At the HSE06 level, interstitial N in monoclinic HfO2 in P21/c (net spin 0 μB at charge +1 and 1 μB at charge 0, in a metastable form at charge +1) shows a ΔQ (+1/0) of 7.14 amu^½ Å and a largest shift in atomic position between the relaxed +1 and 0 charge states of 0.95 Å.

At the HISS level, a substitutional osmium impurity at the gallium site (OsGa) in wurtzite GaN (net spin 0 μB at charge +1 and 1 μB at charge 0) shows a ΔQ (+1/0) of 1.98 amu^½ Å and a largest shift in atomic position between the relaxed +1 and 0 charge states of 0.16 Å.

According to DD-r2SCAN, a substitutional selenium impurity at the oxygen site (SeO) in alpha-quartz SiO₂ in P3₂21, #154 (net spin 2 μB at charge +2 and 1 μB at charge +1, in a metastable form at charge +2) has a ΔQ (+2/+1) of 9.02 amu^½ Å and a largest shift in atomic position between the relaxed +2 and +1 charge states of 1.16 Å.

According to r2SCAN, a pair made of a sodium interstitial and substitutional platinum (Naᵢ–Pt_Si) in c-Si (net spin 1 μB at charge 0 and 0 μB at charge -1) (remark: the spin is unsure) has a ΔQ (0/-1) of 1.69 amu^½ Å and a largest shift in atomic position between the relaxed 0 and -1 charge states of 0.10 Å.